At the DFT (LDA) level, a neutral vacant gallium site (site 2 of 2) in SnGa2MgN4 in Pm, No. 6 (32-atom cell, from the pure elements) (remark: doubtful: it includes the strain energy of another functional's geometry) shows a formation energy of 7.82 eV.
According to PET-MAD-S 1.6 (machine-learned potential), a neutral Ga interstitial in Ga2Al2AsSb3 in Cm (48-atom cell, from the pure elements) has a formation energy of 1.47 eV.
At the DFT-r2SCAN level, a neutral vacant magnesium site (site 2 of 2) in SnHfMg2O6 in R3, No. 146 (40-atom cell, from the pure elements) shows a formation energy of 9.26 eV.
According to TM, a neutral S vacancy (site 2 of 3) in In2Ga2S5Se in C2 (30-atom cell, from the pure elements) (remark: doubtful: it includes the strain energy of another functional's geometry) has a formation energy of 3.06 eV.
At the MACE-MPA-0 (machine-learned potential) level, neutral molybdenum on the zirconium site (site 2 of 4) in MoZr4HfN6 in Pm, No. 6 (24-atom cell, from the pure elements) shows a formation energy of 3.27 eV.
According to SevenNet-l3i5 (machine-learned potential), a neutral vacant aluminum site (next to 4 Sb) in ordered Ga0.2Al0.8P0.2Sb0.8 in Cm, No. 8 (30-atom cell, from the pure elements) has a formation energy of 1.43 eV.
At the DFT-PBEsol level, a neutral Ga vacancy (11-fold site) in BaNi4Ga6 in P-6m2 (33-atom cell, from the pure elements) shows a formation energy of 2.31 eV.
According to WC, a neutral vacant lead site (site 2 of 3) in Sn2Pb3SeTe4 in Cm, No. 8 (30-atom cell, from the pure elements) (remark: doubtful: it includes the strain energy of another functional's geometry) has a formation energy of 1.82 eV.
According to rSCAN, a neutral vacant aluminum site (site 7 of 7) in Al13Mg3 in Amm2, No. 38 (32-atom cell, Mg-rich) (remark: doubtful: it includes the strain energy of another functional's geometry) has a formation energy of 0.90 eV.
At the DFT-PBEsol level, a neutral vacant calcium site in ordered Ba0.5Ca0.5AuSb in P-3m1, No. 164 (24-atom cell, from the pure elements) shows a formation energy of 3.35 eV.
At the DFT-HSE06 level, a neutral vacant zinc site (site 2 of 4) in ordered Mg0.125Zn0.875O in C2, No. 5 (32-atom cell, from the pure elements) (remark: doubtful: it includes the strain energy of another functional's geometry) shows a formation energy of 7.17 eV.
According to DFT-r2SCAN, a neutral native hydrogen interstitial in RbHS in Cmcm, No. 63 (24-atom cell, from the pure elements) has a formation energy of 1.80 eV.
According to rMS-RPBEl, neutral cadmium on the tellurium site (site 4 of 6) in ordered CdSe0.25Te0.75 in Pm, No. 6 (32-atom cell, from the pure elements) (remark: doubtful: it includes the strain energy of another functional's geometry) has a formation energy of 2.63 eV.
At the PET-OMat-S (machine-learned potential) level, a neutral vacant arsenic site (site 1 of 3) in Al2In4P3As3 in Pmm2, No. 25 (24-atom cell, from the pure elements) shows a formation energy of 2.74 eV.
At the DFT-r2SCAN level, a neutral Te-on-Ir antisite in La4IrPdTe2 in P2/m (32-atom cell, from the pure elements) shows a formation energy of -1.95 eV.
According to DFT-PBEsol, neutral tellurium on the mercury site in ordered Hg0.5Mg0.5Te in R3m, No. 160 (28-atom cell, from the pure elements) (remark: doubtful) has a formation energy of 1.44 eV.